Calculations on H at an interstitial site in amorphous In-Zn oxide (In:Zn = 1:1 at. ratio) (162-atom sample no. 3) with r2SCAN + transition-state theory (remark: a learned potential made the glass; the activation energy is too high, to judge by measurements) yield an Arrhenius E_a of defect diffusivity D, charge +1, 100–400 °C of 1.01 eV and a log10 of the Arrhenius prefactor of the diffusivity in cm²/s for charge +1 between 100 and 400 °C of -1.3.
With HSE06 on r2SCAN geometries, we obtain for the I1-type BSF on (0001) in InN in P6_3mc (under 3% tensile strain along the plane's normal, counting the work against that constant stress, repeated every 50 Å) (remark: not checked against measurements) a computed BGN of 0.021 eV, a valence-band offset relative to the perfect crystal (positive when the edge is higher) of 0.010 eV, a CBM shift relative to the perfect crystal of -0.011 eV and a computed bandgap of the fault-free crystal of 0.480 eV.
Calculations on the gas-phase dissociation CuCp(C2Me2)⁺ → CuCp + MeC≡CMe⁺ (C2Me2: 2-butyne) with ωB97M-V//ωB97X-D3(BJ) (remark: not checked against measurements) yield a dissociation energy at 0 K of 3.89 eV.
With HSE06+D3(BJ)//r2SCAN+rVV10, we obtain for a single Rh adatom on α-cristobalite SiO2(101) with 4.9 Si-CH3 per nm² (unreacted with the surface) (remark: the same calculation in r2SCAN+rVV10 missed its lab check; an atom lies within the surface) an E_b = E_slab + E_atom − E_slab+atom of 1.28 eV.
With ωB97M-V/SMD//B3LYP-D4, we obtain for the fourth transition state in the aqueous cleavage of the Si-N bond of Si(NH2)2F-NH2 (a cluster model of silicon nitride) by water (helped by H3PO4) (3 further explicit waters, etchant at 1 mol/L, associative path; at this point: Si-O forms and H transfer) a WBI(Si–N_leaving) of 0.55, a charge of the central Si in Knizia's intrinsic atomic orbital scheme of 1.87 e, a leaving N atom charge (IAO) of -0.78 e and a WBI(Si–O, forming) of 0.10.
With transition-state theory on r2SCAN+rVV10, we obtain for the reaction O-H* + Hf(NEtMe)4 → O-Hf(NEtMe)3* + HNEtMe (Hf(NEtMe)4 = tetrakis(ethylmethylamido)hafnium) at a full inhibitor layer of acetic acid (bound by AcOH + OH* → C2H3O2* + H2O; 6.7 per nm²), less one molecule per cell, on a-HfO2 with an OH site density of 6.7 sites/nm² (1.19 nm² cell, gas at 10 Pa) (remark: not checked against measurements; a surface atom is drawn up, over an unknown barrier; crowded by its periodic images; from a constrained structure, not a true saddle; one patch of a glass that a learned potential made; the true top may be higher; with estimated vibrations) a log10 of the frequency factor for reaction of the adsorbed molecule in s⁻¹ at 250 °C of 12.3 and a base-10 logarithm of the unimolecular rate constant from the adsorbed state in s⁻¹ at 250 °C of 3.7.
With r2SCAN+rVV10, we obtain for Sc-substituted rutile TiO2 (8-f.u. supercell, 2 Sc_Ti, 1 oxygen vacancy) (lowest arrangement found, (001) film at -2% biaxial strain, space group Imm2, the ideal rutile cell's axes a ≤ b) (remark: this method missed its lab check; r2SCAN+rVV10 missed a lab check of how strain shifts anatase's soft mode; undoped rutile TiO2 comes out much too soft) a soft-mode wavenumber along a of 225 cm⁻¹, an ω_soft (E ∥ b) of 225 cm⁻¹, a frequency of the c-polarised soft phonon of 266 cm⁻¹, a soft-mode dielectric strength normalised to the sum over all polar phonons (E ∥ a) of 0.27, a fraction of the b-axis ionic permittivity due to the soft mode of 0.27 and a ratio of the soft-mode dielectric strength to the ionic permittivity along c of 0.44.
Calculations on gaseous Ti(O)H2 (name: dihydridooxotitanium) with PBE0-D3(BJ)//ωB97X-D3(BJ) (remark: not checked against measurements) yield a vertical ionization potential of 10.50 eV, an adiabatic ionization energy (AIE) including structural rearrangement of the cation of 7.05 eV, a vertical EA of 1.37 eV, an adiabatic electron affinity of 1.74 eV and a first VDE of the corresponding monoanion of 2.07 eV.